| crystal | case | theory | remark | relative energy (wurtzite film = 0) [meV per formula unit] |
|---|---|---|---|---|
| silicon-doped, cation-deficient Al0.75Sc0.25N, hexagonal BN-like polymorph with planarity enforced, 6.25% dopant and 2.08% compensating vacancies on cation sites | epitaxial constraint: wurtzite-phase (0001), biaxial strain 0%, single quasirandom configuration, Al32Sc12Si3N48 | HSE06 on r2SCAN+rVV10 geometries | not checked against measurements | 283.7 |
| magnesium and titanium co-doped AlN, hexagonal BN-like polymorph with planarity enforced, 8.33% and 8.33% of cation sites respectively | epitaxial constraint: wurtzite-phase (0001), biaxial strain +1%, single quasirandom configuration, Al40Mg4Ti4N48 | DFT-LDA | not checked against measurements | 213.0 |
| h-BN-like ZnO with 8.33% Ca substitution on the cation sublattice, layers constrained to be planar | epitaxial constraint: wurtzite-phase (0001), biaxial strain -2%, single quasirandom configuration, Zn44Ca4O48 | r2SCAN+rVV10 | not checked against measurements | 315.5 |
| layered hexagonal (held flat) GaN with Mg on 8.33% of the cation sites and Si on 8.33% of the cation sites | clamped to the wurtzite phase's (0001) plane at 0% biaxial strain, one quasi-random Ga40Mg4Si4N48 cell | r2SCAN meta-GGA | not checked against measurements | 538.5 |